Calculated properties

r2SCAN meta-GGA run on Am3SbO3 [C2/m] finished: resistivity times mean free path along worst axis = 94.6 ×10⁻¹⁶ Ω m², spin polarisation of current = -55 %